Pca2_1 Hf0.5Zr0.5O2(111) ferroelectric capacitor with Ir(111) electrodes under short-circuit boundary conditions, 6 cation planes thick, ordered alloy, fcc Ir strained to fit the film, abrupt single-domain model, polarization counted from cubic fluorite, with 1/2 H added for each outermost cation at its top interface, polarized toward the top interface
functional: r²SCAN+rVV10
remark: not checked against measurements; includes any change in the interface's reconstruction
change in total energy upon H addition to the stoichiometric interface, vs. H2 at 0 K, uncorrected: -0.42 eV per H added